First-principles data

Ga3ScAl2N6 (P31m, #157), (10-10)-oriented surface, film 9.8 angstroms in thickness by DFT-PBE -> mean distance to the nearest neighbour 1.891 Å, distance between the film's outermost nuclei 8.328 Å, shortest distance between two atoms 1.797 Å
InAlGa3Sb5 (Pm, #6) by DFT-PBEsol -> formation energy -0.09 eV per atom